CuSiP2 (I-42d), under uniaxial strain of -3.6% in the [100] direction / PET-OMAD-S (machine-learned potential) / energy relative to the unstrained cell: 1.089 meV/atom / uniaxial stress, positive in tension: -0.663 GPa
BaCu2O2 (I4_1/amd), +2% strain along the [100] axis, no transverse cell relaxation / rigid-ion Morse (force field) / energy relative to the unstrained cell: 1.774 meV/atom / uniaxial stress, positive in tension: 1.723 GPa
ordered Mg0.5Zn0.5O (Cm), (001)-plane biaxial strain: -0.8% / rigid-ion Morse (force field) / energy relative to the unstrained cell: 0.746 meV/atom / mean in-plane stress, positive in tension: -1.262 GPa
ScIn2S4 (Imma), [100], [001] shear strain component = +3% / MACE-MPA-0 (machine-learned potential) / energy relative to the unstrained cell: 1.243 meV/atom / shear stress: 0.561 GPa
Ta4AlW5 (P4/mmm), (100)-plane biaxial strain: +2.4% / MACE-MPA-0 (machine-learned potential) / energy relative to the unstrained cell: 22.89 meV/atom / mean in-plane stress, positive in tension: 8.788 GPa
h-WO3 (P6/mmm), (11-20)-plane biaxial strain: +2% / PBEsol / energy relative to the unstrained cell: 17.41 meV/atom / mean in-plane stress, positive in tension: 9.251 GPa
antiperovskite Ca3SnO (Pm-3m), +1.5% uniaxial strain along [111], other dimensions held / r²SCAN-L / energy relative to the unstrained cell: 1.734 meV/atom / uniaxial stress, positive in tension: 1.967 GPa
Ba2GaSe (Cmcm), [100], [001] shear strain component = +1.5% / PET-MAD-S 1.6 (machine-learned potential) / energy relative to the unstrained cell: 0.797 meV/atom / shear stress: 0.440 GPa
RbLiMoO4 (P31c), +1% biaxial strain in the (0001) plane, other dimensions held / PBEsol / energy relative to the unstrained cell: 0.230 meV/atom / mean in-plane stress, positive in tension: 0.503 GPa
ordered Ga0.6Al0.4As (I-4m2), +3% strain along the [100] axis, no transverse cell relaxation / PET-MAD-S 1.6 (machine-learned potential) / energy relative to the unstrained cell: 7.642 meV/atom / uniaxial stress, positive in tension: 3.541 GPa
FeIr3 (Pm-3m), under uniaxial strain of +1.6% in the [001] direction / PET-OMat-S (machine-learned potential) / energy relative to the unstrained cell: 2.977 meV/atom / uniaxial stress, positive in tension: 4.319 GPa
BaSn2Te3 (P-3m1), +2.4% uniaxial strain along [0001] / r2SCAN / energy relative to the unstrained cell: 2.579 meV/atom / uniaxial stress, positive in tension: 1.002 GPa
Mg2SiS4 (P-3m1), under uniaxial strain of +2% in the [11-20] direction / r2SCAN / energy relative to the unstrained cell: 1.412 meV/atom / uniaxial stress, positive in tension: 1.146 GPa
ilmenite-type CaSnO3, (0001)-plane biaxial strain: -1.5% / PBEsol / energy relative to the unstrained cell: 5.871 meV/atom / mean in-plane stress, positive in tension: -4.491 GPa
Ga2AlB2As5 (Cm), +1% biaxial strain in the (010) plane / MACE-MPA-0 (machine-learned potential) / energy relative to the unstrained cell: 1.814 meV/atom / mean in-plane stress, positive in tension: 1.479 GPa
HgCdSTe (R3m), +2% biaxial strain in the (0001) plane / SG4 / energy relative to the unstrained cell: 5.064 meV/atom / mean in-plane stress, positive in tension: 1.411 GPa